Computed values

monoclinic K3Bi2TiTe6 [#12] | r2SCAN+rVV10 | magnetisation μ_0M 0.028 T
C6H12N4OS [P-1] | r2SCAN+rVV10 | stiffness coefficient c11 27.8 GPa | stiffness coefficient c12 14.1 GPa | stiffness coefficient c13 11.8 GPa | stiffness coefficient c22 18.2 GPa | stiffness coefficient c23 6.2 GPa | stiffness coefficient c33 64.6 GPa
monoclinic Au8InAl2 [#12] | r2SCAN | reflectivity (450 nm) 64 % | reflectivity (550 nm) 70 % | reflectivity (633 nm) 74 % | reflectivity (650 nm) 75 %
orthorhombic Sc2Mg3Zr2 [#65] | r2SCAN | ΔE_f 0.0 eV atom⁻¹
CoSnSb [Pmn21] | r2SCAN | resistivity–mean free path product along the worst axis 26.7 ×10⁻¹⁶ Ω m²
K3Fe5(PO4)6 [C2/c] | HSE06 | calculated minimum vertical gap between the valence and conduction bands 3.36 eV
Ba2OBrF [P3m1] | r2SCAN+rVV10 shifted to the HSE06 gap | direct absorption onset at α = 1 μm⁻¹ 5.08 eV | calculated E_onset − E_g 0.50 eV | direct absorption onset at α = 10 μm⁻¹ 5.29 eV | α_direct at λ = 589 nm 0.00 per μm | maximum theoretical PV efficiency for a 0.5-micrometer-thick absorber (direct absorption only) 0.0 %
orthorhombic Y6CoZn5 [#71] | r2SCAN | Y 4d projected DOS at the Fermi level (states/eV per Y atom) 0.96 | Co 3d projected DOS at the Fermi level (states/eV per Co atom) 0.20 | Zn 3d projected DOS at the Fermi level (states/eV per Zn atom) 0.015
monoclinic KTl3Ce2Se6 [#12] | r2SCAN+rVV10 | electron occupation of the 3p subshell per potassium atom 6.0 | DOS-weighted average of E − E_VBM over occupied K 3p states -13.24 eV | electron occupation of the 6s subshell per thallium atom 1.9 | DOS-weighted average of E − E_VBM over occupied Tl 6s states -4.51 eV | electron occupation of the 6p subshell per thallium atom 1.0 | electron occupation of the 5d subshell per cerium atom 2.1
trigonal NbV2Se4S2 [#156] | r2SCAN+rVV10 | magnetic moment on the niobium atom 0.44 μB
tetragonal ordered Zr0.5Ti1.5Ru [#123] | r2SCAN | real relative permittivity (n² − k²) at 633 nm 4.3 | absorptive part ε_2 of the complex permittivity for 633 nm light 32
orthorhombic Mg8AuGa2 [#71] | r2SCAN | resistivity–mean free path product along the worst axis 17.9 ×10⁻¹⁶ Ω m²
tetragonal Y3PdCu2 [#123] | r2SCAN | modulus of rigidity 35.7 GPa | tensile modulus 93.5 GPa | Poisson ratio 0.31 | crystal density 6.60 g/cc | bulk modulus −V(∂P/∂V) 81.4 GPa | A^U 0.02
tetragonal LuRuAsO [#129] | r2SCAN | ΔE_f -2.0 eV atom⁻¹
tetragonal BaIrAgGe [#129] | r2SCAN | Ba 5d projected DOS at the Fermi level (states/eV per Ba atom) 0.63 | Ir 5d projected DOS at the Fermi level (states/eV per Ir atom) 0.27 | Ag 4d projected DOS at the Fermi level (states/eV per Ag atom) 0.027 | Ge 4s projected DOS at the Fermi level (states/eV per Ge atom) 0.040 | Ge 4p projected DOS at the Fermi level (states/eV per Ge atom) 0.22
tetragonal NdCuOTe [#129] | r2SCAN | average Nd Bader charge 2.08 e | average Cu Bader charge 0.24 e | average O Bader charge -1.40 e | average Te Bader charge -0.92 e